Simulation summary

Formula  System  Theory  Remark  Result
wurtzite-structure ZnO alloyed with Mg at 50% cation-site occupancy, Mg atoms filling entire columns along c  Zn24Mg24O48 cell at its equilibrium lattice parameters  HSE06 on r²SCAN+rVV10 geometries  this method missed its lab check  computed band gap (counting any defect levels) 3.8 eV
HNMe2 adsorbed on bare NiAl(110)  undissociated, 1.08 molecules/nm²  rev-vdW-DF2  the same calculation in r2SCAN+rVV10 missed its lab check  adsorption energy (negative if bound) -1.11 eV
ZrCp(NMe2)3 adsorbed on Mo(110), with half a layer of O in threefold hollows (2×1)  undissociated, 0.89 molecules/nm²  r²SCAN+rVV10  not checked against measurements; at best metastable, as a reacted form is lower in r2SCAN+rVV10  adsorption energy (negative if bound) -2.23 eV
the gas-phase dissociative electron attachment e⁻ + SnCl2Br → SnCl2⁻ + Br  -  PBE0-D3(BJ)//ωB97X-D3(BJ)  not checked against measurements  thermochemical threshold energy at 0 K -0.17 eV